compound, symmetry, case, functional, remark, result
TiNi2Al5, Cm, -, PBEsol, -, density of states within about 0.2 eV of the Fermi energy 0.464 states/eV per atom
Cs2HAuI6, I4/mmm, -, HSE12, -, calculated VBM–CBM gap 1.94 eV
Pb4SnS2Se3, R-3m, ε_biax = +1% in the (0001) plane, r2SCAN, -, a-axis lattice constant 4.332 Å; unit-cell parameter c 51.99 Å; crystallographic density Dx 7.360 g/cm³; average nearest-neighbor distance 3.021 Å; shortest Pb nearest-neighbour distance 3.008 Å; longest Pb bond length in the first coordination shell 3.090 Å
LiBi2NbO6, R3, -, HSE06, -, atomic volume 13.6 Å³/atom
YSbSe3, Cc, -, r2SCAN, -, calculated VBM–CBM gap 0.46 eV
Nb3Si2, P4/mbm, -1.6% biaxial strain in the (100) plane, r2SCAN, -, density of states within about 0.2 eV of the Fermi energy 0.628 states/eV per atom; strain energy Es 9.647 meV/atom; average in-plane stress (σxx + σyy)/2 (tensile > 0) -6.101 GPa
VCoGe, Pnma, -, LDA, -, calculated VBM–CBM gap 0.00 eV
Mn2Au3, I4/mmm, ε_biax = +1% in the (001) plane, PBEsol, doubtful, "magnetocrystalline anisotropy K per atom (K > 0 for an easy axis) 0.034 meV/atom; volumetric magnetocrystalline anisotropy Kmc (positive for easy axis, negative for easy plane) 0.335 MJ/m³"